formula, symmetry, case, method, remark, result
Nb3B4, "Immm, No. 71", "averaged over orientations, single crystal with fully diffuse surfaces", RPBE + a Boltzmann size-effect model, not checked against measurements; its bulk resistivity comes from a calculation that missed its lab check, electrical resistivity as a 5 nm thin film at 295 K 20.4 μΩ cm; electrical resistivity as a 10 nm thin film at 295 K 15.5 μΩ cm; electrical resistivity as a 20 nm thin film at 295 K 12.8 μΩ cm; electrical resistivity as a 50 nm thin film at 295 K 11.2 μΩ cm
Lu2Ni2Al, "Immm, No. 71", "averaged over orientations, single crystal with fully diffuse surfaces", r2SCAN + a Boltzmann size-effect model, not checked against measurements; its bulk resistivity comes from a calculation that missed its lab check, electrical resistivity as a 5 nm thin film at 295 K 43.7 μΩ cm; electrical resistivity as a 10 nm thin film at 295 K 34.6 μΩ cm; electrical resistivity as a 20 nm thin film at 295 K 29.9 μΩ cm; electrical resistivity as a 50 nm thin film at 295 K 27.2 μΩ cm
Lu2Ni2In, Cmmm, "(011) top surface, current along [100], single crystal with fully diffuse surfaces, with the a axis shorter than b", r2SCAN + a Boltzmann size-effect model, not checked against measurements; its bulk resistivity comes from a calculation that missed its lab check, electrical resistivity as a 5 nm thin film at 295 K 14.5 μΩ cm; electrical resistivity as a 10 nm thin film at 295 K 12.4 μΩ cm; electrical resistivity as a 20 nm thin film at 295 K 11.3 μΩ cm
YCoGe2, "Cmcm, No. 63", "(010) top surface, current along [001], single crystal with fully diffuse surfaces", r2SCAN + a Boltzmann size-effect model, not checked against measurements; its bulk resistivity comes from a calculation that missed its lab check, electrical resistivity as a 5 nm thin film at 295 K 18.4 μΩ cm; electrical resistivity as a 10 nm thin film at 295 K 16.2 μΩ cm; electrical resistivity as a 20 nm thin film at 295 K 15.1 μΩ cm